Simulation summary

Within PBEsol+D3(BJ), a (11-20)-oriented surface of trigonal ordered AlP0.5As0.25Sb0.25 (space group #156) (t_film = 10.0 Å) is found to have an electron affinity of 3.97 eV.

Within DFT (r2SCAN), a (11-20)-oriented surface of rhombohedral FeGe2Y (space group #166) (t_film = 8.0 Å) (remark: not the ground state; doubtful) is found to have a surface energy of 1.12 J/m2.

Within r2SCAN+rVV10, trigonal AuNi2Se3 (space group #164) is found to have a density of states within about 0.4 eV of the Fermi level of 0.338 states/eV per atom.

Within DFT (r2SCAN), the point defect In_Zn in rhombohedral ordered Zn0.5Cd0.5Te (space group #160) (sublattice concentration 1/7) is found to have a lattice constant a of 4.527 Å, a lattice constant c of 22.11 Å, a mean distance from the doped site to its 4 nearest neighbours of 2.953 Å and a change in volume per atom of 2.744 %.

Within DFT (r2SCAN), a (110)-oriented film of CuTiZr (~9 Å thick, outermost Cu replaced by Ag) is found to have a calculated band gap of 0.00 eV.

tetragonal Ga2SSe2 (space group #109) was studied in hybrid DFT (HSE06), where its calculated widest gap near the Fermi level equals 2.872 eV and its calculated gap between filled and empty levels equals 2.872 eV.

Within DFT (r2SCAN), monoclinic BiO6Pb2Sc (space group #14) (remark: doubtful) is found to have a mean electron mass of 0.56 m_e.

The neutral point defect V_Pt in rhombohedral AgBPdPt (space group #160) (simulation box of 28 atoms) was studied in hybrid DFT (HSE06), where its density of states within about 0.4 eV of the Fermi level equals 0.186 states/eV per atom.

tetragonal CuMg4Pt (space group #97) was studied in HSE12s, where its density of states within about 0.2 eV of the Fermi level equals 0.401 states/eV per atom.

Within TM, Ga substituting for Zn in Hg3Zn2Te5 (space group Cm) (1 in 6) (remark: doubtful: it includes the strain energy of another functional's geometry) is found to have a substitution energy of 0.76 eV.

The neutral point defect V_Nb (site 3 of 3) in tetragonal ordered Ta0.125Nb0.875 (space group #139) (simulation box of 32 atoms) was studied in hybrid DFT (HSE06), where its density of states within about 0.4 eV of the Fermi level equals 1.139 states/eV per atom.

Within r2SCAN+D3(BJ), HfZrTi2Sn2S12 (space group P1) is found to have a calculated band gap of 0.76 eV.

rhombohedral AgAl4Ge2Y (space group #166) was studied in DFT (LDA), where its calculated band gap equals 0.00 eV.

Within hybrid DFT (HSE06), a neutral Ti vacancy (site 2 of 3) in NbTi3O8 (space group Pmm2) (24-atom cell, from the pure elements) (remark: doubtful: it includes the strain energy of another functional's geometry) is found to have a defect formation energy of 12.67 eV.

The neutral point defect V_Ge (site 4 of 5) in triclinic ordered Ge1.25Si1.75C (space group #1) (32-atom supercell, elemental reference states) was studied in MACE-MPA-0 (machine-learned potential) (remark: doubtful: a label or description may not fit the structure that was computed), where its defect formation energy equals -0.27 eV.

Within BEEF-vdW, the neutral point defect V_Nb (site 1 of 6) in triclinic C2N5Nb6W (space group #1) (28-atom supercell, elemental reference states) (remark: doubtful: it includes the strain energy of another functional's geometry) is found to have a defect formation energy of 3.61 eV.